Computed values

Compound, Space group, System, Functional, Remark, Result
dissociative electron attachment to gas-phase AlFI2 yielding F⁻ and AlI2, -, -, ωB97M-V//ωB97X-D3(BJ), not checked against measurements, thermochemical threshold energy at 0 K 3.13 eV
β-Si3N4(0001) surface terminated with 6.0 NH2 and 6.0 NH per nm², -, "band of the bend of NH bonded to two Si (the lower in wavenumber of 2 such; 2 modes per cell) at the reacting site before the step N-H* + MoF6 → N-MoF5* + HF, 1.5 nm² supercell", r²SCAN+rVV10, such values missed their lab check in r2SCAN+rVV10, harmonic wavenumber (intensity-weighted mean) 777 cm-1
elementary step Ir(CH2CHCH2)3* + * → Ir(CH2CHCH2)2(CH2CHCH)* + H* on Ir(111), -, -, harmonic transition-state theory on RPBE//rev-vdW-DF2, "the barrier may be too low, as DFT didn't follow the whole path; no saddle, as the path falls straight to the products; the reactant is unbound in this method, so this means little", log10 of the forward rate constant in s⁻¹ (200 °C) 2.7; log10 of the forward rate constant in s⁻¹ (300 °C) 4.3; log10 of the forward rate constant in s⁻¹ (400 °C) 5.5
alpha-quartz silicon(IV) oxide, P3221, "Sc_Si, charge +1, spin 1, about C1 symmetry, nucleus: Si with 4 O at 1.59 to 1.67 Å, 3.96 Å from the atom with the most spin", HSE06, "a lower, rearranged state exists", net spin on the atom (in its Voronoi cell) -0.010 electrons; net s spin on the atom (in its PAW sphere) -0.004 electrons; net p spin on the atom (in its PAW sphere) -0.010 electrons; net d spin on the atom (in its PAW sphere) 0.001 electrons
"aqueous conversion of [MoO2(C2H3O2)(C2H4O2)(OH)(H2O)] (distorted octahedral, singlet, ligand bound by 2 carboxyl O, protonated at carboxyl O) to [MoO2(C2H3O2)(C2H4O2)(OH)] (octahedral, singlet, ligand bound by 3 carboxyl O, protonated at carboxyl O)", -, "balanced by liquid water; ligand, in any protonation state: acetate", PBE0-D3(BJ)/SMD//B3LYP-D4 with no outer waters, not checked against measurements, standard Gibbs energy change at 25 °C -13.5 kJ/mol
an intermediate of the gas-phase silylation PtCl2(CO)2 + SiH2Cl2 → Pt(SiHCl2)Cl(CO)2 + HCl, -, "singlet, whose only reacting bonds are the old Pt-Cl and the new Pt-Si", r²SCAN-D4//ωB97X-D3(BJ), not checked against measurements, enthalpy at 298 K relative to the separated reactants 26.6 kJ/mol
the gas-phase reaction cyclo[C(CH3)(SiI3)CHCHCHCH] → cyclo[C(CH2)CHCHCHCH] + SiHI3, -, -, CCSD(T)//PBE0-D3(BJ), the same calculation in ωB97M-V missed its lab check on main-group barriers, activation enthalpy at 298 K (one step) 323.7 kJ/mol
gaseous TaO2Cl, -, name: chlorodioxotantalum, binary-encounter-Bethe (BEB) theory on Hartree-Fock orbitals with an ωB97M-V threshold, not checked against measurements; Hartree-Fock's electronic state may differ from DFT's, "electron-impact ionization rate coefficient (Maxwellian electrons, kT = 2 eV) 1.1e-16 m³/s; electron-impact ionization rate coefficient (Maxwellian electrons, kT = 3 eV) 1.2e-15 m³/s; electron-impact ionization rate coefficient (Maxwellian electrons, kT = 5 eV) 9.8e-15 m³/s; electron-impact ionization rate coefficient (Maxwellian electrons, kT = 10 eV) 5.8e-14 m³/s"
reaction Mo(N(CH3)2)3(NH3)* → Mo(N(CH3)2)3* + NH3* on Mo/N-terminated β-Mo2N(001), -, -, harmonic transition-state theory on optB88-vdW//rev-vdW-DF2, the same calculation in rev-vdW-DF2 missed its lab check on barriers; the program warned about an electronic state, "log10 of the backward rate constant in s⁻¹ (300 °C, per site at unit coverages) -3.3"
[Sr(HPO4)(H2O)7](aq), -, "square antiprismatic, singlet, ligand bound by 1 phosphoryl O, protonated at phosphoryl O; ligand, in any protonation state: phosphate", B3LYP-D4/C-PCM with 12 explicit outer waters, -, mean bond length from Sr to the ligand's phosphoryl O 2.488 Å; mean bond length from Sr to water 2.694 Å; number of hydrogen bonds donated to the outer waters 9; number of hydrogen bonds accepted from the outer waters 9
surface reaction CH2NCH* → CH2NC* + H* on the Ni-terminated δ-Ni2Si(100) surface (axes b < a < c), -, -, rev-vdW-DF2, this method missed its lab check, activation barrier from the adsorbed reactant 0.91 eV
unsupported 6-cation-layer ZrO2 (100) slab cleaved from the monoclinic P21/c phase, -, clean film held at -1.5% biaxial lattice strain, r²SCAN+rVV10, not checked against measurements, "surface energy (mean of both faces, relative to the equally strained crystal) 2.01 J/m²; energy relative to the bulk monoclinic (P21/c) phase without strain 579.6 meV per cation; energy of the equally strained crystal that it was cut from relative to the bulk monoclinic (P21/c) phase without strain 18.5 meV per cation; magnitude of the difference between its faces' vacuum levels 0.00 eV"
"InGaZnO4 (amorphous, low density, 5.24 g/cm³)", -, "O atom (bonded to 2 Ga and 1 Zn; 3.33 Å from the defect) at interstitial H (charge +1; as a hydroxyl; nearest metals Ga at 2.4 Å, Zn at 2.7 Å, Zn at 2.9 Å, Zn at 2.9 Å and Ga at 3.1 Å)", r2SCAN, such values missed their lab check; a learned potential made the glass, quadrupole coupling C_Q of ¹⁷O -3.90 MHz; field-gradient asymmetry η 0.86
layer of adsorbed C6H6 on Si-terminated C49 TiSi2(021) (lattice parameters a < c < b), -, 1.36 nm² surface supercell, optB88-vdW//rev-vdW-DF2, not checked against measurements, mean adsorption energy per adsorbate (negative if bound) (0.7 per nm²) -0.58 eV; mean adsorption energy per adsorbate (negative if bound) (1.5 per nm²) -0.60 eV; mean adsorption energy per adsorbate (negative if bound) (2.2 per nm²) -0.61 eV; mean adsorption energy per adsorbate (negative if bound) (2.9 per nm²) -0.63 eV
"HCl-adsorbed hydroxylated bixbyite Y2O3 (111) surface, 3.1 bridging OH groups/nm²", -, "coverage 0.52 per nm², reacted: split into Cl (on Y) and H (on O), 1 Cl-H bond opened", HSE06-D3//r²SCAN+rVV10, not checked against measurements; other products may be lower, reactive adsorption energy from the gas (negative if exothermic) -2.94 eV
gas-phase reaction MoOF4 + Si(NH2)3 → MoOF3 + SiF(NH2)3, -, "second reactant: a molecular model of a K centre, which is a threefold Si with an unpaired electron; surface modeled: silicon nitride", ωB97X-D3(BJ), -, Hirshfeld charge on the Mo in the first product 1.05 e; Si-F distance (new bond in the second product) 1.61 Å; Si-F Mayer bond order (new bond in the second product) 1.09; Hirshfeld charge on the Si in the second product 0.50 e
CF3⁻ formation through loss of neutral CO in DEA to gaseous CF3CO, -, parent molecule: trifluoroacetyl radical, B2GP-PLYP-D3(BJ)//ωB97X-D3(BJ), not checked against measurements, thermochemical threshold energy at 0 K -1.42 eV
t-BaTiO3(001) (space group P4mm) between TiN(001) electrodes in short circuit, -, "16 cation planes thick, ending in TiO2 below and BaO above, rock-salt TiN strained to fit the film, abrupt single-domain model, polarized toward the top interface, planes counted from the interface that the polarization points away from", r²SCAN+rVV10, not checked against measurements; the electrode is strained by up to 6.1%, out-of-plane polar cation-anion offset in cation plane 7 0.12 Å; out-of-plane polar cation-anion offset in cation plane 8 0.10 Å; out-of-plane polar cation-anion offset in cation plane 9 0.12 Å; out-of-plane polar cation-anion offset in cation plane 10 0.10 Å; out-of-plane polar cation-anion offset in cation plane 11 0.11 Å; out-of-plane polar cation-anion offset in cation plane 12 0.09 Å
hexagonal molybdenum(IV) telluride, -, Ge_Te, DD-RSH-CAM, a charge may not be stable; a lower state may be missing; a further charge may be stable, lowest stable charge -1 e
the gas-phase reaction AgCl(CNMe) → AgCl + CNMe, -, CNMe: methyl isocyanide, a collision-limit estimate on r²SCAN-D4//PBE0-D3(BJ), not checked against measurements, log10 of an upper bound on the high-pressure rate constant in s⁻¹ (200 °C) -2.3; log10 of an upper bound on the high-pressure rate constant in s⁻¹ (300 °C) 1.2; log10 of an upper bound on the high-pressure rate constant in s⁻¹ (400 °C) 3.7
"thermal ALD of Rh on Rh(111) from RhH(CO)4, then HI, then H2", -, "doses: 10 Pa for 2 s then 100 Pa for 10 s then 100 Pa for 10 s, with 5 s purges", a mean-field microkinetic model on rev-vdW-DF2 (worse than guessing on published processes), "this model missed its lab check; the model has no sink for the precursor's carbon, so any that stays limits growth; by-products leave only because the model's crowding weakens their binding; unlimited, CVD-like growth from an endless supply of gas", net Rh growth per cycle (100 °C) 8.0 atoms/nm²; net Rh growth per cycle (400 °C) 140000 atoms/nm²
"fluorinated bixbyite In2O3(111), F areal density 3.4 × 10¹⁴ cm⁻²", -, "reaction In* + 3 F* + 3 C2H6(g) → In vacancy + In(C2H5)3(g) + 3 HF(g) at a top In atom (originally bonded to 3 O and 3 F), surface unit cell of 1.78 nm²", RPBE//r²SCAN+rVV10, r2SCAN+rVV10 missed its lab check on which materials etch, overall reaction energy per atom removed 6.82 eV
two-atom system of uncharged Ga and Rh in free space, -, lowest-energy spin-unrestricted solution found, scalar-relativistic r²SCAN, -, net number of unpaired spins (0.8 Å apart) 0.00; net number of unpaired spins (0.9 Å apart) 0.00; net number of unpaired spins (1 Å apart) 0.00; net number of unpaired spins (1.1 Å apart) 0.00; net number of unpaired spins (1.2 Å apart) 0.00; net number of unpaired spins (1.3 Å apart) 0.00
gas-phase reaction Sn(allyl)2 → Sn(allyl) + allyl, -, -, CCSD(T)//PBE0-D3(BJ), not checked against measurements; the program warned about an electronic state, bond dissociation enthalpy at 298 K 183.8 kJ/mol
amorphous Ga-Zn-O with Ga:Zn = 1:1, -, "Zn atom (with a share of the trapped electrons; neighbours O at 1.95, 2.06 and 2.08 Å; nearest metal Zn at 2.41 Å; 2.5 Å from the defect) at interstitial H (charge -1; as a hydroxyl; nearest metals Ga at 2.5 Å, Ga at 2.5 Å, Zn at 2.5 Å, Zn at 2.6 Å and Zn at 2.8 Å)", r2SCAN, "such values missed their lab check; a learned potential made the glass; metals trap two of the electrons, and in HSE06 such forms are almost never as stable as charge +1", quadrupole coupling C_Q of ⁶⁷Zn -12.8 MHz; field-gradient asymmetry η 0.67
"thermal ALD recipe for NiAl with NiCl2 first, Al(N(CH3)2)3 second and H2 third on (110)-oriented, Al/Ni-terminated NiAl", -, "doses: 10 Pa for 2 s then 100 Pa for 10 s then 100 Pa for 10 s, with 5 s purges", a mean-field microkinetic model on optB88-vdW//rev-vdW-DF2 (worse than guessing on published processes), "this model missed its lab check; growth from the precursor alone may be false; self-limited growth, off the film's composition, with solid C favoured; the amount may depend on the film's assumed reach", net Al growth per cycle (200 °C) 12 atoms/nm²; net Ni growth per cycle (200 °C) 7.8 atoms/nm²; net Al growth per cycle (300 °C) 53 atoms/nm²; net Ni growth per cycle (300 °C) 25 atoms/nm²
"amorphous Si2N2O substrate exposing 1.7 NH2, 3.4 OH and 3.4 NH sites per square nanometer", -, "reaction N-H* + HfCp(NMe2)3 → N-Hf(C5H5)(NMe2)2* + HNMe2 (HfCp(NMe2)3 = (cyclopentadienyl)tris(dimethylamido)hafnium), 1.18 nm² supercell, gas pressure 10 Pa", transition-state theory on optB88-vdW//r²SCAN+rVV10, r2SCAN+rVV10 missed its lab check on sticking probabilities; a lower path may exist; its edge-sharing tetrahedra may be unusually reactive; one patch of a glass that a learned potential made; the slab has a lower form; with estimated vibrations, "log10 of the net rate per site in s⁻¹, ignoring competing reactions (150 °C) 2.9; log10 of the net rate per site in s⁻¹, ignoring competing reactions (250 °C) 1.8; log10 of the net rate per site in s⁻¹, ignoring competing reactions (350 °C) 1.0; log10 of the net rate per site in s⁻¹, ignoring competing reactions (450 °C) 0.5"
NH adsorbed on Mo(110), -, -, rev-vdW-DF2, this method missed its lab check, formation energy (against NH3(g) and H2(g)) -1.45 eV
polar orthorhombic ZrO2 with Ti substituting for 6.25% of the cations, -, "polar-phase (111) in-plane lattice, ε∥ = -2%, this phase in its lowest-energy epitaxial orientation, single quasirandom Zr30Ti2O64 supercell", LDA, not checked against measurements, shortest edge of the pseudocubic cell 4.964 Å; middle edge of the pseudocubic cell 4.973 Å; longest edge of the pseudocubic cell 5.156 Å
the reaction CO* → C* + O* on Si-terminated Mo5Si3(110), -, -, optB88-vdW//rev-vdW-DF2, not checked against measurements, reaction energy (each species adsorbed separately) -0.19 eV
amorphous oxide with a metal composition of In:Ga:Zn = 2:1:1, -, "In atom (bonded to 6 O; 3.97 Å from the defect) at an O vacancy (charge +2; the missing O was bonded to 3 In and 1 Zn; nearest metals In at 2.2 Å, In at 2.6 Å, Zn at 2.7 Å, In at 2.7 Å and In at 3.3 Å)", HSE06 on r²SCAN geometries, "such values missed their lab check, which had only other elements; a learned potential made the glass; includes a lasting rearrangement of the glass", quadrupole coupling C_Q of ¹¹⁵In -295 MHz
AlN(10-10) slab with each top Al terminated by a single OH and each top N by a single H, -, "surface O atom (bonded to H and Al, and to Mo of the adsorbate; level with the adsorbate-free surface's top heavy atom) beside the adsorbed product of the step O-H* + MoO2Cl2 → O-MoO2Cl* + HCl, adsorbed at an areal density of 1.08/nm²", HSE06 ΔSCF on r²SCAN+rVV10 geometries, "its lab check passed, but had no case like this; the surface is metastable, as it has a lower form; the product may have lower forms", "core-level O 1s binding energy (from the vacuum level of the adsorbate-free surface, calibrated to one measured line) 536.67 eV"